Simulation summary

Compound, Space group, Case, Theory, Result
β-Si3N4, -, "H(i) defect, charge +1, C3 symmetry, local vibrational mode: the highest of 3, mainly a stretch of N-H", r2SCAN, "fraction of the mode's kinetic energy localized on the defect's H atom 0.92; modal KE fraction (N neighbour, 1.08 Å from defect H) 0.07; polar angle θ of the displacement relative to c (defect H) 0 degrees"
Si2N2O, "Cmc21, orthorhombic", "(O(N)–H(i)) defect complex, charge 0, C1 symmetry, local vibrational mode: the highest of 2, mainly a stretch of Si-H", r2SCAN, fraction of the mode's kinetic energy localized on the defect's H atom 0.97; fraction of the mode's kinetic energy on a Si atom 1.46 Å from the defect's H atom 0.03
m-HfO2, -, "(N(O)–Y(Hf)) defect complex, charge +4, at a 3-fold site of O, C1 symmetry, local vibrational mode: the 3rd highest of 3", r2SCAN, "modal KE fraction (O neighbour, 1.25 Å from defect N) 0.44; modal KE fraction (O neighbour, 1.28 Å from defect N) 0.42; fraction of the mode's kinetic energy localized on the defect's N atom 0.13"
4H-SiC, P63mc, "C on Si's site next to interstitial H, 4H polytype, charge 0, Cs symmetry, local vibrational mode: the 2nd highest of 5, a bend or wag of H across its bond to C", r2SCAN, fraction of the mode's kinetic energy localized on the defect's H atom 0.65; fraction of the mode's kinetic energy on a C atom 1.10 Å from the defect's H atom 0.23; fraction of the mode's kinetic energy localized on the defect's C atom 0.02; polar angle θ of the displacement relative to c (defect H) 20 degrees